DFT results

CH₃SiNO (Pnma, #62) by HSE06+D3 => longest distance from N to its first shell of neighbours 1.191 Å